First-principles data

Calculations on an isolated pair of neutral Ti and In atoms (lowest electronic state found, head-on collision, by centre-of-mass energy) with scalar-relativistic Hartree-Fock (remark: not checked against measurements) yield a distance of closest approach (at 1 eV) of 2.349 Å, a distance of closest approach (at 3 eV) of 2.086 Å, a distance of closest approach (at 10 eV) of 1.759 Å, a distance of closest approach (at 30 eV) of 1.443 Å, a distance of closest approach (at 100 eV) of 1.112 Å and a distance of closest approach (at 300 eV) of 0.840 Å.
Calculations on an isolated Hf⁰–Bi⁰ atom pair (lowest-energy state found, zero impact parameter, as a function of c.m. collision energy) with scalar-relativistic Hartree-Fock (remark: not checked against measurements) yield a distance of closest approach (at 300 eV) of 1.037 Å, a distance of closest approach (at 1000 eV) of 0.784 Å and a distance of closest approach (at 3000 eV) of 0.591 Å.